Calculated properties

SOGGA gives Y2Ir3AuSi4 [C222] a N(E) within ~0.4 eV of EF of 0.524 states/eV per atom.
DFT-r2SCAN gives TiVMo2O6 [R3] (remark: doubtful: the cells may differ in a second way, such as a distortion that only some of them made, so their differences needn't come from the stated change) a N(E) within ~0.4 eV of EF of 0.272 states/eV per atom and a spin polarization ratio near the Fermi energy of -53.69 %.
DFT-PBEsol gives a Ge_Sn center in Fe6 Si1 Sn1 [P4/mmm] (1 in 4) a N(E) within ~0.4 eV of EF of 0.884 states/eV per atom, a spin polarization ratio near the Fermi energy of -7.06 %, a total magnetization of the cell of 42.33 μB and a maximum atom-resolved spin moment of 2.646 μB.
DFT (LDA) gives Os substituting for Ru in MgRuIn2 [Cmcm] (1 in 6) a N(E) within ~0.4 eV of EF of 0.448 states/eV per atom.